Compound; Symmetry; Case; Method; Mn–P interatomic distance (most energetically favourable geometry identified) [Å]
Cu; Fm-3m; Mn_Cu–P_Cu defect pair, 108-atom host supercell; r2SCAN; 2.56